First-principles data

crystal & theory & result \\
\hline
Sb-for-Si substitution in layer 2 of a-Ti$_{0.50}$Si$_{0.50}$/Si interface sample 15 (site 4, NN: 1 Ti + 4 Si) & r²SCAN (VASP, relaxed) & segregation energy from the bulk -0.65 eV; shift of the electron barrier -0.230 eV; volume added by the dopant 9.77 Å³ \\
O$_{2}$ on a Rh monolayer on Ru(0001) with 3/4 ML of preadsorbed O & r²SCAN (VASP) & O2 dissociation barrier 1.33 eV; O2 dissociative adsorption energy -0.73 eV; work function before O2 arrives 6.37 eV \\
Σ11(113) grain boundary in Rh with B at interstitial site 1 and H at interstitial site 2 & r²SCAN (our DFT code, on a learned potential's structure, mesh ang: 28, transmission mesh ang: 130) & specific resistance 0.416 fΩ m² \\
O hopping along Si⁰-Si²⁺-O at a Si(001)/SiO2 interface, model B (entry 20: Si-Si 2.36 Å, Si-O-Si 142°) & PET-MAD (a learned potential, repeats: 2x2x1) & formation energy relative to the atom in crystalline Si -1.22 eV \\
oxygen adsorbed on +1%-strained Tc(0001) with a subsurface Re layer & r²SCAN (VASP, free layers: 2, k points: 12, layers: 4, spin orbit: False) & O adsorption energy at 1/4 ML -3.84 eV; upright O vibration at 1/4 ML 515 cm⁻¹ \\
second configuration of the (11-24) grain boundary in ruthenium & LDA (CP2K, unrelaxed, basis: double-ζ polarised, mesh ang: 28, reach ang: 12, transmission mesh ang: 130) & specific resistance 0.731 fΩ m² \\
W Σ3(112) with substitutional Si at the compressed GB site & PET-MAD (a learned potential) & segregation energy per defect -0.67 eV; boundary energy -0.14 J/m²; excess volume 1.11 Å \\
As impurity occupying Si site 7 in layer 2 of an amorphous Ti$_{0.50}$Si$_{0.50}$ contact to Si (2 Ti and 4 Si neighbors, wide sample 1) & HSE06 (VASP, unrelaxed, spin: True) & segregation energy from the bulk -0.53 eV; shift of the electron barrier -0.105 eV \\
Si$_{0.5}$Ge$_{0.5}$/amorphous Ti$_{0.50}$(Si,Ge)0.50 interface (sample 7) with As in place of Si at site 1 of layer 4 (neighboring atoms: 3 Ge and 1 Si) & DFT (r2SCAN) & volume added by the dopant 2.96 Å³; energy left once the dopant is taken out 9e-05 eV; volume change left once the dopant is taken out, in size 0.046 Å³ \\
substitutional B on Si site 1 of plane 3, with 4 Si nearest neighbors, in sample 13 of an amorphous Ti$_{0.50}$Si$_{0.50}$ contact to Si & HSE06 + spin-orbit coupling & segregation energy from the bulk -0.92 eV; shift of the electron barrier 0.472 eV \\
Σ11(332) grain boundary in W with B at interstitial site 2, O at interstitial site 3 and P at the most open substitutional site & LDA (SIESTA, on a learned potential's structure, single-ζ) & specific resistance 1.508 fΩ m² \\
oxygen adlayer formed by exposing Nb(110) to 1000 langmuirs of O$_{2}$ at 250 K & kinetic Monte Carlo on r²SCAN (VASP) & oxygen coverage 1 ML \\
a Σ11(113) grain boundary in Rh with P for its roomy atom & LDA (VASP, on a learned potential's structure, grain ang: 15, mesh ang: 48, relaxed ang: 9) & segregation energy per defect -0.76 eV \\
Ru (10-11) grain boundary with C segregated to interstitial sites 1 and 3 & r²SCAN (VASP, on a learned potential's structure, cutoff ev: 450, mesh ang: 32, semicore: True) & segregation energy per defect -0.44 eV; boundary energy -0.46 J/m² \\
Σ3 twist (110) tungsten grain boundary with an impurity O atom occupying interstice 1 & r²SCAN (our DFT code, on a learned potential's structure, mesh ang: 32) & segregation energy per defect -1.53 eV \\
sample 3 of the interface between amorphous Ti$_{0.33}$(Si,Ge)0.67 and the underlying Si$_{0.5}$Ge$_{0.5}$ with S-for-Ge substitution in the film (site 3, adjacent to 4 Ti and 2 Si) & DFT (r2SCAN) & volume added by the dopant -1.37 Å³; energy left once the dopant is taken out 0.00068 eV; volume change left once the dopant is taken out, in size 0.14 Å³ \\
substitutional In on Si site 1 of plane 4, with 4 Si nearest neighbors, in sample 2 of an amorphous Mo$_{0.33}$Si$_{0.67}$ contact to Si & DFT (r2SCAN) & volume added by the dopant 9.73 Å³; energy left once the dopant is taken out -0.00055 eV; volume change left once the dopant is taken out, in size 2.5 Å³ \\
S hopping along Si⁰-Si²⁺-O at a Si(001)/SiO2 interface, model A (entry 52: Si-Si 2.40 Å, Si-O-Si 148°) at -1.5% strain & hybrid DFT (HSE06) & migration barrier 3.28 eV \\
Sb-for-Si substitution in layer 1 of a-Co$_{0.50}$Si$_{0.50}$/Si interface sample 2 (site 3, NN: 4 Co + 2 Si) & r²SCAN (VASP, relaxed) & segregation energy from the bulk -0.94 eV; shift of the electron barrier -0.160 eV; volume added by the dopant 9.54 Å³ \\
a Σ5(210) grain boundary in Mo & LDA (SIESTA, on a learned potential's structure, basis: double-ζ polarised, mesh ang: 28, reach ang: 12, transmission mesh ang: 130) & specific resistance 0.803 fΩ m² \\
a Σ11(113) grain boundary in Rh with Si for its roomy atom & DFT (r2SCAN) & segregation energy per defect -0.36 eV; excess volume 1.01 Å \\
insertion InBr + H$_{3}$Si–SiH$_{3}$ → H$_{3}$Si–InBr–SiH$_{3}$ & CCSD(T) (PySCF, basis: cc-pV(T+d)Z) & singlet-triplet gap of the attacker 310.08 kJ/mol \\
Mo Σ5(210) GB with interstitial O (site 1), interstitial S (site 2) and a vacancy (expanded site) in a 2× supercell & r²SCAN (our DFT code, on a learned potential's structure, grain ang: 14, mesh ang: 32, relaxed ang: 10) & segregation energy per defect -2.03 eV \\
oxygen adlayer formed by exposing W(110) to 13.7 langmuirs of O$_{2}$ at 350 K & r²SCAN (VASP) & adsorption energy of the last O atoms -4.25 eV; mean O adsorption energy -4.28 eV \\
oxygen adlayer formed by exposing Rh(111) to 100 langmuirs of O$_{2}$ at 300 K & kinetic Monte Carlo on the mean of r²SCAN and BEEF-vdW & oxygen coverage 0.46 ML \\
insertion SiF$_{2}$ + H$_{3}$Si–OH → H$_{3}$Si–SiF$_{2}$–OH & MP2 (Psi4) & reaction energy -164.82 kJ/mol \\
substitutional Sb on Si site 1 of plane 1, with 4 Si nearest neighbors, in sample 1 of an amorphous Pt$_{0.50}$Si$_{0.50}$ contact to Si & DFT (r2SCAN) & volume added by the dopant 7.87 Å³; energy left once the dopant is taken out 0.00060 eV; volume change left once the dopant is taken out, in size 0.23 Å³ \\
As for Si in the film (site 2, with 4 Co and 2 Si as neighbours) at a contact of amorphous Co0.50Si0.50 on Si, sample 1 & HSE06 (our DFT code, unrelaxed, k points: 2) & segregation energy from the bulk -0.29 eV; shift of the electron barrier -0.05 eV \\
As migration along the Si⁰–Si²⁺–O path at the Si(111)/SiO$_{2}$ interface (model A, entry 8, Si–Si distance 2.41 Å, Si–O–Si angle 130°) & HSE06 (CP2K, on relaxed structures, auxiliary basis: admm-tz2p, force limit: 0.02, mesh basis: TZVP, spin orbit: False) & energy change in the hop 1.16 eV \\
Si-doped Ir Σ19(331) grain boundary (interstitial site 1) & DFT (r2SCAN) & segregation energy per defect -1.24 eV; boundary energy 0.19 J/m²; excess volume 0.828 Å; specific resistance 0.739 fΩ m² \\
Σ11(332) grain boundary in Mo with C in hole 3 and C for its roomy atom and C for its tight atom & DFT (r2SCAN) & excess volume 1.03 Å; specific resistance 1.295 fΩ m² \\
O on Ru–Os–Ru(0001) & r²SCAN (VASP, free layers: 2, k points: 12, layers: 4, spin orbit: False) & O adsorption energy at 1/4 ML -2.95 eV; upright O vibration at 1/4 ML 507 cm⁻¹ \\